Q: What does r2SCAN give for Fe2BaC2 in I4/mmm?
A: The interband ε2 (0.5 eV) is 36, the interband ε2 (0.75 eV) is 29, the interband ε2 (1 eV) is 23, the interband ε2 (1.25 eV) is 18, the interband ε2 (1.5 eV) is 18 and the interband ε2 (2 eV) is 13.